Compound & Space group & Method & Atomic volume [A^3/atom] \\
\hline
tetragonal RbInH2 & #87 & DFT (r2SCAN) & 29 \\
vacancy-ordered double perovskite cesium tellurium iodide & - & r²SCANh & 46 \\
CoTeO4 & Pnc2 & r²SCAN+rVV10 & 11 \\
CrV3O6 & P1 & r²SCAN+U & 10 \\
rhombohedral CsYCd3Te5 & #160 & DFT (r2SCAN) & 37 \\
rhombohedral LiFe4ScO8 & #160 & DFT (r2SCAN) & 11 \\
triclinic KPb2Ta3O10 & #1 & DFT (r2SCAN) & 15 \\
orthorhombic BeSiO3 & #40 & r²SCAN0 & 12 \\
orthorhombic KPdF3 & #62 & DFT (r2SCAN) & 15 \\
tetragonal GaSCl & #113 & DFT (PBE) & 30 \\
tetragonal ThIrPd & #139 & DFT (r2SCAN) & 21 \\
orthorhombic silver tetrabromomercurate & #65 & DFT (PBEsol) & 26 \\
LiLuGeO4 & P2/c & DFT (r2SCAN) & 10 \\
tetragonal FeRh4 & #87 & DFT (r2SCAN) & 14 \\
tetragonal Pt6TlGe & #121 & DFT (r2SCAN) & 16 \\
monoclinic Li3MnIrO5 & #12 & DFT (r2SCAN) & 9 \\